Computed values

- alpha-aluminium oxide (R-3c, rhombohedral), point defect Au_Al, charge +2: r2SCAN meta-GGA distance between Au and its 3 nearest O neighbours 1.98 Å, radial force constant k_r between Au and each of its 3 nearest O neighbours 17.6 eV/Å², d(Au–O) for the 4th–6th nearest O atoms 2.00 Å, k_stretch(Au–O) for the 4th–6th nearest O 15.2 eV/Å²